octafluorocyclobutane adsorbed on amorphous HfO2 with 6.7 F per nm², coverage 0.84 per nm², intact by r2SCAN+rVV10 (remark: one small patch, and a learned potential made the glass; the surface is metastable, as it has a lower form) => min. d(F–Hf), adsorbate F to surface Hf 2.60 Å, largest change in C-F bond length on adsorption 0.029 Å